Computed values

Calculations on rhombohedral ScMgS₂ (11-20) [No. 166] (3.6 Å thick film) with DFT-r2SCAN yield a mean distance to the nearest neighbour of 2.423 Å, a distance between the film's outermost nuclei of 2.096 Å and a shortest distance between two atoms of 2.414 Å.
Calculations on the (001) surface of Pt2Cu [Cmcm] (3.9 Å film) with DFT-r2SCAN yield a mean distance to the nearest neighbour of 2.607 Å, a distance between the film's outermost nuclei of 1.908 Å and a shortest distance between two atoms of 2.596 Å.
With DFT-r2SCAN, we obtain for tetragonal ZrPdSb₂ (100) [No. 129] (4.2 Å thick film) a mean distance to the nearest neighbour of 2.741 Å, a distance between the film's outermost nuclei of 3.417 Å and a shortest distance between two atoms of 2.626 Å.
With DFT-r2SCAN, we obtain for the (11-20) surface of Sc2InS [R3m] (7.0 Å film) a mean distance to the nearest neighbour of 2.596 Å, a distance between the film's outermost nuclei of 5.733 Å and a shortest distance between two atoms of 2.469 Å.
With DFT-r2SCAN, we obtain for tetragonal CuMoTi (100) [No. 129] (6.2 Å thick film) a mean distance to the nearest neighbour of 2.533 Å, a distance between the film's outermost nuclei of 4.564 Å and a shortest distance between two atoms of 2.476 Å.
With DFT-HSE06, we obtain for the (101) surface of scheelite-type YVO4 [I41/a] (13.7 Å film) a mean distance to the nearest neighbour of 1.793 Å, a distance between the film's outermost nuclei of 12.85 Å and a shortest distance between two atoms of 1.654 Å.
Calculations on a 2D sheet of monoclinic Ta₂Hf₃S₂Se₈ [No. 8] (1 layer thick) with r2SCAN+D3(BJ) yield a mean distance to the nearest neighbour of 2.584 Å, a height between the outermost atoms of 3.395 Å, a lattice constant a of 3.616 Å and a lattice constant b of 31.38 Å.
Calculations on tetragonal Ag₃MnS₄ (100) [No. 121] (8.4 Å thick film) with DFT-r2SCAN yield a mean distance to the nearest neighbour of 2.257 Å, a distance between the film's outermost nuclei of 8.650 Å and a shortest distance between two atoms of 2.077 Å.
With DFT-PBEsol, we obtain for rhombohedral Sn₆AuCo (11-20) [No. 148] (12.6 Å thick film) a mean distance to the nearest neighbour of 2.521 Å, a distance between the film's outermost nuclei of 11.24 Å and a shortest distance between two atoms of 2.367 Å.
With DFT-r2SCAN, we obtain for monoclinic Sn₄Pb₂S₃Se₃ (110) [No. 10] (7.2 Å thick film) a mean distance to the nearest neighbour of 2.688 Å, a distance between the film's outermost nuclei of 6.455 Å and a shortest distance between two atoms of 2.586 Å.
With DFT-r2SCAN, we obtain for the (100) surface of ZrRuAl [Cmcm] (6.1 Å film) a mean distance to the nearest neighbour of 2.583 Å, a distance between the film's outermost nuclei of 3.977 Å and a shortest distance between two atoms of 2.508 Å.
With DFT-r2SCAN, we obtain for tetragonal Rh₂BaGeP (100) [No. 107] (8.0 Å thick film) a mean distance to the nearest neighbour of 2.509 Å, a distance between the film's outermost nuclei of 6.905 Å and a shortest distance between two atoms of 2.246 Å.
With DFT-PBEsol, we obtain for face-centered cubic gold (11-20) (10.3 Å thick film) a mean distance to the nearest neighbour of 2.809 Å, a distance between the film's outermost nuclei of 8.443 Å and a shortest distance between two atoms of 2.797 Å.
Calculations on tetragonal Ga₃NP₂ (100) [No. 119] (5.5 Å thick film) with DFT-r2SCAN yield a mean distance to the nearest neighbour of 2.134 Å, a distance between the film's outermost nuclei of 4.298 Å and a shortest distance between two atoms of 1.950 Å.
Calculations on tetragonal Ni₂Cr (001) [No. 139] (21.3 Å thick film) with DFT-r2SCAN yield a mean distance to the nearest neighbour of 2.432 Å, a distance between the film's outermost nuclei of 19.49 Å and a shortest distance between two atoms of 2.422 Å.
With DFT-PBEsol, we obtain for monoclinic Nb₂Te₃ (010) [No. 12] (3.6 Å thick film) a mean distance to the nearest neighbour of 2.661 Å, a distance between the film's outermost nuclei of 5.039 Å and a shortest distance between two atoms of 2.612 Å.